According to DFT (PBEsol), neutral antisite indium on the antimony sublattice (In_{Sb}) (site 4 of 4) in ordered In0.75Ga0.25Sb (space group R3m) (32-atom cell) has a density of states N(E) averaged over approximately EF ± 0.4 eV of 0.174 states/eV per atom. At the AM05 level, delta′-niobium(III) nitride shows a density of states N(E) averaged over approximately EF ± 0.2 eV of 0.212 states/eV per atom and a mean magnitude of the group velocity on the Fermi surface of 4.496 10⁵ m/s. According to rSCAN, the hcp gold(0001) surface (space group P6_3/mmc) (12.0 Å film) has a density of states N(E) averaged over approximately EF ± 0.2 eV of 0.298 states/eV per atom. At the DFT (PBEsol) level, a silver dopant on a gold site (Ag_{Au}) in InAuTe2 (space group R3m) (1 in 7) shows a unit cell dimension a of 4.548 Å, a unit-cell parameter c of 21.94 Å, a mean dopant-site bond length (CN = 4) of 2.725 Å and a ΔV_atom/V_atom of 0.158 %. According to DFT (LDA), MoGeSi (space group I4mm) (remark: without LO-TO splitting) has a maximum zone-center phonon frequency (no LO-TO splitting) of 367 1/cm. At the DFT (r2SCAN) level, the LaSi2NbO8(1 0 0) surface (space group I-4m2) (6.9 Å film) shows an IP of 7.49 eV. According to DFT (PBEsol), the Cu2Co(11-20) surface (space group P-3m1) (6.2 Å film) has a density of states N(E) averaged over approximately EF ± 0.2 eV of 0.873 states/eV per atom, an electron spin polarization in an energy window around EF of -62.36 % and a maximum local spin moment of 1.774 μ_B. At the DFT (PBEsol) level, a gallium dopant on a silicon site (Ga_{Si}) in A15 trichromium silicide (1 in 8) shows a density of states N(E) averaged over approximately EF ± 0.4 eV of 0.674 states/eV per atom.